{"compound": "Ba4BiOTe", "space_group": "Cmcm", "method": "r2SCAN+rVV10", "2p-projected electron count per O site in the occupied bands": 5.3, "band center ε_2p − E_F of occupied O states [eV]": -4.28, "5s-projected electron count per Te site in the occupied bands": 1.9, "band center ε_5s − E_F of occupied Te states [eV]": -12.13, "5p-projected electron count per Te site in the occupied bands": 5.3, "band center ε_5p − E_F of occupied Te states [eV]": -3.87}